DFT results

With DD-r2SCAN, we obtain for the (Cd_Ga–Ca_Ga) defect complex in gallium nitride (net spin 0 μB at charge 0 and 1 μB at charge -1) (remark: the spin is unsure; may be a broken-symmetry spin state; the carrier's state changes on the way, so the curve is extrapolated; from an extrapolated curve; such barriers missed their lab check, and real ones can be far lower) an Eb,n (classical, CC diagram, q = 0 before capture) of 1.92 eV.

Calculations on Nᵢ in HZO (Pc, No. 7) (net spin 0 μB at charge +3 and 1 μB at charge +2, in a metastable form at charge +2) with hybrid DFT (HSE06) (remark: the carrier changes its orbital on the way; one vibration describes it poorly; the host also self-traps holes; such barriers missed their lab check, and real ones can be far lower) yield a classical barrier to hole trapping by the defect in charge state +2, from configuration-coordinate curves of 0.07 eV.